Calculated properties

r²SCAN+rVV10//rev-vdW-DF2 gives the conversion of adsorbed AlCl₃ and adsorbed ScBr₃ into adsorbed AlBrCl₃ and adsorbed ScBr₂ on Al/Sc-terminated Al₃Sc(111) (remark: the same calculation in rev-vdW-DF2 missed its lab check; only an estimate, as no saddle converged; further bonds break past the saddle; the top lies below the separated reactants or products) an activation barrier from the separately adsorbed reactants of 0.63 eV. RPBE + a wind-force scattering model predicts that the jump of one solute Ga atom into a neighboring Ru vacancy in Ru (P63/mmc) (2.7 Å jump with fractional vector 1, 1, 0) (remark: the same calculation in r2SCAN missed its lab check; its sign is often wrong in transition metals) has an electron-wind coefficient K, the wind's effective charge times the resistivity (negative if pushed along the electron flow) (current along the jump) of 64 μΩ cm. ωB97M-V without VV10//ωB97X-D3(BJ) predicts that gaseous GaCl3(NMe3) (name: trichloro(trimethylamine)gallium) has a dipole moment of 6.65 D. LAK on r²SCAN geometries gives 3C-SiC (space group F-43m) with 1.56% of the C atoms replaced by B (7.6×10²⁰ cm⁻³) (periodically doped with neutral impurities, r2SCAN cell parameters from before doping, excluding SOC) (remark: not checked against measurements; its carriers are neither clearly free nor bound) a shift of the conduction band edge on doping (aligned at the host's cores) of 0.032 eV, a spectral weight kept by the conduction band edge of 100 %, a share of the conduction band edge on B of 0.4 % and a spin splitting of the conduction band edge (minority minus majority) of -0.001 eV.